DFT results

formula	symmetry	method	lowest optical phonon frequency at Γ (imaginary shown as negative) [cm⁻¹]
FeCo5Pd2	P3m1	MACE-MPA-0 (machine-learned potential)	41.34